Calculated properties

[MACE-MPA-0 (machine-learned potential)] La2AsSe (R-3m), neutral La interstitial, 28-atom cell, from the pure elements: E_f = 4.13 eV
[r²SCAN] La4PtSeS2 (P2/m): density of states within about 0.4 eV of the Fermi energy = 0.651 states/eV per atom
[r²SCAN+SOC] orthorhombic AuAg2 intermetallic (Immm), (100) slab, 8.5 Å slab (remark: doubtful: it includes the strain energy of another functional's geometry): surface energy γ = 1.12 J m-2
[PET-OMat-S (machine-learned potential)] Ti4GaGe7 (C2), neutral Ti vacancy (next to 10 Ge), 48-atom cell, from the pure elements: E_f = 2.25 eV